Simulation summary

| Crystal | Space group | Theory | Result |
|---|---|---|---|
| FP3Sr5 | P63/mcm | HSE06+SOC | conductivity-to-relaxation-time ratio (undoped, a direction, 900 K) 0.00042 ×10¹⁸ per Ω m s; intrinsic electrical conductivity in the c direction divided by the relaxation time at 900 K 0.0013 ×10¹⁸ per Ω m s |
| AgO4PdRh | Imma | HSE06+SOC | intrinsic conductivity per unit relaxation time (σ/τ) at T = 600 K 8.5e-05 ×10¹⁸ per Ω m s; intrinsic conductivity per unit relaxation time (σ/τ) at T = 900 K 0.0078 ×10¹⁸ per Ω m s |
| O6Se2Te | P21/c | r2SCAN+SOC | intrinsic conductivity per unit relaxation time (σ/τ) at T = 900 K 2.1e-05 ×10¹⁸ per Ω m s |